{"formula": "Co2 K1 O5 Rb5", "sg": "Cm, no. 8", "xc": "PBE+U", "maximum local spin moment [μ_B]": 2.520}